DFT results

RPBE on rescaled rev-vdW-DF2 geometries gives inward diffusion of H at the Sc-terminated ScSi(010) surface (axes c < a < b, the most weakly bound atom of an adsorbed layer of 10.3 H atoms/nm² (6 per cell), with the others left on the surface, from its most stable site up to 2.15 Å deep to that 2.15 to 4.3 Å deep) (remark: not checked against measurements; not the effective barrier, as the route passes a lower minimum that would trap the atom) a transition-state energy relative to the initial state, excluding zero-point energy of 0.15 eV.

DD-r2SCAN predicts that Si substituting for Al paired with Zn substituting for Al in wurtzite AlN (charge-state-specific ground-state geometry) (remark: not checked against measurements) has a lowest principal elastic dipole moment at charge 0 (positive sign: defect expands the lattice) of -0.8 eV, a median of the three elastic dipole tensor eigenvalues for the defect with charge 0 (positive when the crystal tends to expand) of 0.5 eV and an elastic dipole tensor, max. principal value (q = 0, > 0 for expansion) of 0.8 eV.

RPBE//rev-vdW-DF2 gives the reaction AlCl3* → AlCl2* + Cl* on Al/Sc-terminated Al3Sc(111) precovered with 2.5 (MeCp) per nm² (2.03 nm² surface supercell) (remark: the surface itself rearranges; the layer rearranges into a higher form than its reference, and a lower one may exist; an adsorbed state may be short-lived; it may split as it lands; the saddle has no imaginary mode on a rigid slab; may include a further rebuilding of the surface; the reactant is unbound in this method, so this means little) an activation barrier relative to the adsorbed reactant of 0.11 eV.

LAK on r2SCAN geometries predicts that an O atom (bonded to 4 Zn; 3.85 Å from the defect) at interstitial H (charge -1; as a hydroxyl; nearest metals Zn at 2.5 Å, Ga at 2.5 Å, Zn at 2.6 Å, Zn at 2.7 Å and Zn at 3.0 Å) in non-crystalline Ga-Zn oxide of metal composition Ga:Zn = 1:2 (remark: such values missed their lab check; a learned potential made the glass; metals trap two of the electrons, and in HSE06 such forms are almost never as stable as charge +1; includes a lasting rearrangement of the glass) has a ¹⁷O quadrupole coupling constant (C_Q) of -1.47 MHz.

transition-state theory on rev-vdW-DF2 with r2SCAN+rVV10's prefactor gives a Ge adatom on bare MgO(100) (remark: the same calculation in r2SCAN+rVV10 missed its lab check on barriers; assumes that the spin changes freely along the path) a Γ_hop per path in the easiest direction at 25 °C of 78 s⁻¹, a Γ_hop per path in the easiest direction at 100 °C of 8400 s⁻¹, a Γ_hop per path in the easiest direction at 250 °C of 1.7e+06 s⁻¹ and a Γ_hop per path in the easiest direction at 400 °C of 3.3e+07 s⁻¹.

DD-r2SCAN gives As substituting for Si paired with Zr substituting for Si in quartz (O2Si) (space group P3_221) (total magnetic moment 1 μB for q = 0 and 0 μB for q = -1) (remark: one charge is never the lowest (negative U); such values missed their lab check) a vertical photoluminescence energy for electron capture at charge 0 of 2.75 eV, a vertical optical transition energy for electron ionization at q = -1 of 7.15 eV, a photon energy of vertical emission on hole capture at charge -1, if radiative of 3.43 eV and a vertical hole photoionization energy of the defect in charge state 0 of 7.83 eV.

r2SCAN+rVV10 gives niobium (110) surface, bare before adsorption, with 13.0 × 10¹⁴ S atoms/cm² adsorbed (surface unit cell of 0.92 nm²) (remark: a rebuilt layer, which a real surface needn't reach) a Q_Bader (mean, before modification) of surface Nb that ends up bonded to 1 added S of -0.01 e, a q_Nb from Bader analysis, averaged over surface Nb with 1 bonded added S, after modification of 0.19 e, a mean Nb–Nb back-bond length before modification, for back bonds that stay intact, surface Nb bonded to 1 of the added S of 2.847 Å and a mean d(Nb–Nb) of intact back bonds, post-modification, surface Nb with 1 added S of 2.934 Å.

optB88-vdW//rev-vdW-DF2 predicts that CH2C(O)CHC(CH)O* + O* -> CH2C(O)CHC(C)O* + OH* on Rh (100) (remark: the same calculation in rev-vdW-DF2 missed its lab check) has an E_a relative to separately adsorbed reactants of 1.10 eV.

r2SCAN on HSE06 geometries gives F substituting for O paired with Zr substituting for La in hexagonal La2O3 (charge -1, spin 1/2, on the O site with 6 La at a mean 2.73 Å, about C1 symmetry, nucleus: La with 7 O at 2.31 to 2.74 Å, 3.85 Å from the atom with the most spin) (remark: the cell is far too small for this state; the isotropic part lacks core polarization) an A_iso(¹³⁹La) of 22.0 MHz and a lanthanum-139 axial hyperfine parameter b (with A∥ = a + 2b) of -0.40 MHz.

harmonic transition-state theory on rev-vdW-DF2 gives the reaction Ru(cymene)(chd)* + O* → Ru(cymene)* + cyclo[CH(O)CH2CH2CHCHCH]* on Ru(10-11) (chd: 1,3-cyclohexadiene, cymene: p-cymene) (remark: this method missed its lab check on barriers; the path may rise further; a much lower path may exist; only an estimate, as no saddle converged) a log10 of the site-normalized forward rate constant in s⁻¹ at unit coverages, 200 °C of -7.0, a log10 of the site-normalized forward rate constant in s⁻¹ at unit coverages, 300 °C of -3.4, a log10 of the site-normalized forward rate constant in s⁻¹ at unit coverages, 400 °C of -0.9 and a log10 k_b (s⁻¹ per site, unit coverages) at 300 °C of -22.7.

RPBE//rev-vdW-DF2 predicts that Al–CH3CH(CH2)CH3 bond cleavage in Al(CH3CH(CH2)CH3)(Cp)*, giving Al(Cp)* and CH3CH(CH2)CH3*, on Al-terminated NiAl(100) (remark: an adsorbate's ring lies on the surface, and has nearly left its metal) has an activation barrier relative to the adsorbed reactant of 0.86 eV.

r2SCAN+rVV10 predicts that an F atom (in C4F2; bonded to C; F-C 1.38 Å) of reacted hexafluorobutadiene (split into 4 × F (on Ta) and C4F2 (on Ta)) on bare Ta(110) slab (θ = 0.81 nm⁻²) (remark: other products may be lower) has a vertical distance above the highest heavy atom of the adsorbate-free surface of 2.9 Å.

harmonic transition-state theory on RPBE//rev-vdW-DF2 gives CuI(ads) → Cu(ads) + I(ads) on Al-terminated θ-CuAl2(001) with a preadsorbed Cu coverage of 21.9 nm⁻² (1.46 nm² surface supercell) (remark: the layer has a lower arrangement that the search missed; the barrier may be far too high, as the path may not begin at the reactant's lowest pose; the surface itself rearranges; counts from the reactant's rearranged layer; the top may be too high, as its layer is in a higher form than the reactant's; the layer is metastable) a log10 of the reactive sticking coefficient at 300 °C of 0.0.

harmonic transition-state theory on rev-vdW-DF2 gives the reaction CoCp(CO)2* → Co(CO)2* + (Cp)* on Si-terminated CoSi2(111) precovered with 6.1 I per nm² (1.49 nm² surface supercell) (remark: this method missed its lab check on clean surfaces' barriers; the layer rearranges into a higher form than its reference, and a lower one may exist; the search may have missed a lower arrangement of the layer; a lower path may have been missed; only an estimate, as no saddle converged; may be too fast, as any rise to the separated fragments isn't counted; DFT didn't follow the whole path) a decadic logarithm of the forward rate coefficient in s⁻¹ at 200 °C of -9.2, a decadic logarithm of the forward rate coefficient in s⁻¹ at 300 °C of -5.6, a decadic logarithm of the forward rate coefficient in s⁻¹ at 400 °C of -3.0 and a log10 of the reactive sticking probability at 300 °C, assuming no blocking by the layer of -18.3.

harmonic transition-state theory on RPBE//rev-vdW-DF2 gives the reaction Ir(EtCp)(cod)* → Ir(cyclo[C(CH2CH2)CHCHCHCH])(cod)* + H* on Ir(100) (cod: 1,5-cyclooctadiene) a log10 of the reactive sticking coefficient at 300 °C of -13.0.

r2SCAN+rVV10 predicts that the reaction BCl3 → BCl2* + Cl* (dissociative adsorption) on bare (0001)-oriented α-Al2O3 substrate (surface cell area 1.37 nm²) has a net Bader charge of the reacting O atom at the saddle point of -1.71 e, a net Bader charge of the reacting Al atom at the saddle point of 2.56 e, a net Bader charge of the reacting B atom at the saddle point of 2.18 e and a net Bader charge of the reacting Cl atom at the saddle point of -0.75 e.